DFT results

At the SCAN level, HfO₂ (C2/m) (remark: doubtful) shows a hole conductivity effective mass (directional harmonic mean) of 4.116 mₑ.

According to DFT (LDA), Y2ScAlN4 (P4mm) has a theoretical band-gap energy of 0.00 eV.

At the DFT (PBEsol) level, O₆Pb₂SnTi (Fm3̄m) (in the Ba₂TiSnO₆ lattice) (remark: without LO-TO splitting) shows an ω_max(Γ) of 741 cm⁻¹.

According to PBE+D3(BJ), TiSnS4 (P3m1) (-2.25% uniaxial strain along [11-20]) has a lattice constant a of 3.523 Å, a length of lattice vector c of 11.54 Å, a crystal density of 4.005 g/cm3, an average nearest-neighbor distance of 2.481 Å, a distance from tin to the closest atom in its first coordination shell of 2.530 Å and a maximum distance from Sn to its first-shell neighbors of 2.552 Å.

According to r²SCAN+D3(BJ)-ATM, O₆Se₂Ti (P2₁/c) (+3% biaxial (100) strain at constant perpendicular cell length) has a strain-induced change in total energy of 8.430 meV atom⁻¹ and an average in-plane normal stress (+ tensile, − compressive) of 3.041 GPa.

At the DFT (r2SCAN) level, AgCu₃F₁₂Mn₂ (Cmmm) shows a maximum spin magnetic moment on a single atom of 4.370 μB.

According to PET-OMat-S (machine-learned potential), Ge₄Si₃Ti (P4̄3m) has a longitudinal acoustic velocity (polycrystalline average) of 5.024 km/s, a v_t (polycrystal) of 2.532 km/s and a Debye temperature derived from elastic moduli of 296.6 K.

At the MACE-MPA-0 (machine-learned potential) level, L12 Fe₃Pt (Pm3̄m) shows a longitudinal acoustic velocity (polycrystalline average) of 4.489 km/s, a v_t (polycrystal) of 2.042 km/s and a Debye temperature derived from elastic moduli of 290.9 K.

At the DFT (PBE) level, C₂NbTl (P6₃mc) (remark: without LO-TO splitting) shows an ω_max(Γ) of 758 cm⁻¹.

According to vdW-DF-cx, monoclinic LiO₂Y has a theoretical direct band gap of 4.171 eV.

At the DFT (PBEsol) level, RuSnS4 (Cmmm) shows an average DOS within approximately ±0.2 eV of the Fermi level of 0.556 states/eV per atom.

According to LAK, Co₃Ge₂SiTi₃ (P6̄) (remark: doubtful: it includes the strain energy of another functional's geometry) has a formation enthalpy of -0.46 eV atom⁻¹.